formula; symmetry; method; maximum atomic magnetic moment μ_max [μB]; μ_0M [T]; absolute spin polarisation at the Fermi level [%]
HfMn5Ni; I4mm; r2SCAN; 3.74; 0.52; 11